| crystal | space group | case | functional | remark | result |
|---|---|---|---|---|---|
| As$_2$TeSe$_2$ | C2/m | - | r²SCAN | - | calculated least direct gap 0.98 eV |
| Ti$_3$PbC | Pm$\bar{3}$m | - | LDA | - | shear modulus 58 GPa; Young's modulus 156 GPa |
| ordered Sr$_{0.25}$Ca$_{0.75}$O | Pm$\bar{3}$m | - | HSE06 | - | volume 14.7 Å³/atom |
| Ag$_2$Ga$_2$TeSe$_3$ | C2 | - | r²SCAN | - | density 5.69 g/cm³; energy above competing phases 9 meV/atom; cohesive energy 3.14 eV/atom |
| Mg$_2$Si$_2$Sb$_3$P | C2 | (40$\bar{1}$) surface plane | r²SCAN | may be polar | surface energy 0.68 J/m2 |
| FeSi-type TcSi | - | - | PBEsol | - | logarithmic mean energy of the phonons that couple 22.3 meV; London penetration depth without defects 76 nm; coherence length without defects 182 nm; spread of the superconducting gap over the Fermi surface 31 %; product of λ and the phonons' mean square energy 330 meV² |
| ordered Mg$_{0.8}$Zn$_{0.2}$Se | Cmc2$_1$ | temperature: 300 | r2SCAN+rVV10 | - | lattice thermal conductivity along c at 300 K by the Boltzmann equation in r2SCAN 13.00 W/(m K) |
| CuCr2O4 | I41/amd | - | Boltzmann equation in the hybrid HSE06 | without scattering by spins | ratio of the best direction's lattice thermal conductivity to the worst's at 300 K by the Boltzmann equation in HSE06 1.27; lattice thermal conductivity in its worst direction at 300 K by the Boltzmann equation in HSE06 6.05 W/(m K); mean lattice thermal conductivity at 300 K by the Boltzmann equation in HSE06 7.12 W/(m K) |
| Cu$_2$CoSiO$_5$ | C2/m | - | HSE06 | with a line 88% as strong at 890 cm⁻¹ | frequency of the strongest infrared line in HSE06 934 cm⁻¹ |
| Sc$_2$SeS$_2$ | Immm | temperature: 600, carriers: electrons, doping: 19 | r²SCAN | - | longitudinal modulus, as AMSET was given it 111 GPa |
| Mg$_2$GaCr$_3$S$_8$ | R$\bar{3}$m | - | Boltzmann equation in r2SCAN | without scattering by spins | ratio of the best direction's lattice thermal conductivity to the worst's at 300 K by the Boltzmann equation in r2SCAN 1.07; lattice thermal conductivity in its worst direction at 300 K by the Boltzmann equation in r2SCAN 10.21 W/(m K); mean lattice thermal conductivity in r2SCAN at 300 K 10.71 W/(m K) |
| Zn4TeS3 | R3m | - | DD-r2SCANH with spin-orbit coupling | - | calculated band gap 1.33 eV |
| La$_4$GeTe$_3$ | Cmmm | (201) surface plane | r2SCAN+rVV10 | - | surface energy 0.66 J/m2 |
| (2 1 1)-oriented PbPr2Se4 surface | I-42d | - | r2SCAN+rVV10 | - | surface energy 0.73 J/m2 |
| AgZnCl$_3$ | C2/c | - | the Bethe-Salpeter equation (on r2SCAN's bands) | - | binding energy of the lowest singlet exciton by the Bethe-Salpeter equation 0.475 eV; separation of the lowest singlet from the first that isn't dark 165 meV |
| Y3MoO6 | R-3 | (21-31) surface | r2SCAN+U | - | surface energy 1.43 J/m2 |
| palmierite-type Ba$_3$V$_2$O$_8$ | - | - | r²SCAN | - | net magnetic moment 0.00 μB/atom |
| MnBr$_4$ | C2/c | - | r2SCAN+U+rVV10 | - | volume 27.4 Å³/atom |
| Ca2FeAlPO3 | P4/nmm | - | Meep, on r2SCAN | - | contrast of the mask's dense lines 100 %; mask's difference in best focus between two pitches 14.1 nm |
| ScZrOs$_2$ | Fm$\bar{3}$m | - | r²SCAN | - | least plasma energy over polarisations 6.22 eV; ratio of the second-greatest to the greatest of the three principal plasma energies 1; share of sunlight that a flat surface absorbs 44 %; transmittance of daylight through a film 10 nm thick 16 %; plasmonic quality −ε1/ε2 at 633 nm 0.00; reflectance at 633 nm 47 % |
| ScHfGaGe$_3$ | Amm2 | - | r²SCAN | - | bulk modulus 101 GPa |
| NaP | P2$_1$2$_1$2$_1$ | - | AMSET without the carriers' screening of phonons (r2SCAN's bands fitted to HSE06's, with spin-orbit coupling) | - | share of polar phonons in the pure crystal's scattering of holes at 600 K 98 %; ratio of the best axis's peak power factor with holes at 600 K by AMSET to the worst axis's at that doping 2.3; peak power factor with holes at 600 K by AMSET along the best axis 4.4 μW/(cm K²); conductivity with 10¹⁹ holes per cm³ at 600 K by AMSET 7 S/cm; mobility with 10¹⁹ holes per cm³ at 600 K by AMSET 4 cm²/(V s) |
| Pb$_4$SiS$_6$ | Cc | - | an optimally tuned hybrid (PBE-based) | - | tuned share of exact exchange at short range 26.3 %; spread of the Wannier function that it's tuned on 2.80 Å² |
| CuZn$_2$GaS$_4$ | I$\bar{4}$ | - | r²SCAN | - | density 4.27 g/cm³; energy above competing phases 5 meV/atom; cohesive energy 3.51 eV/atom |